DFT results

| crystal | space group | method | remark | vL (polycrystal) [km/s] | speed of sound (shear waves, polycrystal) [km/s] | elastic Debye temperature θD [K] |
|---|---|---|---|---|---|---|
| Na3VTe4 | I-43m | DFT-PBEsol | - | 2.377 | 0.902 | 98.77 |
| Li2MoSe4 | Fd-3m | PET-OMAD-S (machine-learned potential) | - | 3.553 | 1.841 | 217.0 |
| Hf2RuV | P4/mmm | DFT-r2SCAN | not the ground state | 4.721 | 2.619 | 333.9 |
| LiNbIrAl | F-43m | DFT-PBEsol | - | 5.801 | 3.263 | 445.7 |
| Br6NbRb2 | Fm-3m | PET-MAD-S 1.6 (machine-learned potential) | - | 2.327 | 1.268 | 131.2 |
| CrNi3S4 | P-43m | PET-OMat-S (machine-learned potential) | - | 4.798 | 2.521 | 323.4 |
| Al7Fe2NiRu4 | C2/m | DFT-PBEsol | - | 6.792 | 3.804 | 541.7 |
| F6Fr2Ni | Fm-3m | PET-MAD-S 1.6 (machine-learned potential) | - | 2.745 | 1.327 | 163.6 |
| CoNi2Zn | P4/mmm | DFT-PBEsol | - | 5.886 | 3.158 | 473.0 |
| SnAu | R-3m | DFT-PBEsol | - | 2.791 | 1.156 | 138.4 |
| Mn4Rh4CuIr3Si4 | P-43m | MACE-MPA-0 (machine-learned potential) | - | 4.879 | 1.786 | 254.5 |
| Hf3Pd | Pm-3n | PET-OMat-S (machine-learned potential) | - | 3.445 | 1.480 | 183.2 |